First-principles data

a regular Si-O bond near the interface of amorphous SiO2 on amorphous InGaZnO4, 0.4 Å into the amorphous InGaZnO4 from interface 1, total charge 0, reaction: among the atoms of Si-O + a free H atom, a step that breaks In-O, In-O and Zn-O and forms In-O, Zn-O, Zn-O and O-H by RPBE (remark: one path at one site in one model; a more direct path may be much lower; not checked against measurements) => energy of the transition state relative to the neutral site alone and a free H atom 0.83 eV